First-principles data

formula; case; method; remark; isotropic hf interaction constant a of ⁶⁹Ga [MHz]; b(⁶⁹Ga) (axial hf term, A∥ = a + 2b) [MHz]
wurtzite gallium nitride; complex formed by a beryllium-on-gallium substitution and a vacant gallium site, charge -2, spin 1, about C1 symmetry, nucleus: Ga with 4 N at 1.92 to 1.99 Å, 3.74 Å from the atom with the most spin; DD-PBE0 on HSE06 geometries; the isotropic part lacks core polarization; -46.5; 0.36
monoclinic gallium oxide; complex formed by a calcium-on-gallium substitution and a lithium-on-gallium substitution, charge 0, spin 1/2, on the Ga site with 4 O at a mean 1.84 Å and the Ga site with 6 O at a mean 2.00 Å, about C1 symmetry, nucleus: Ga with 5 O at 1.87 to 2.04 Å, 3.95 Å from the atom with the most spin; PBEsol on HSE06 geometries; the isotropic part lacks core polarization; -5.10; 0.47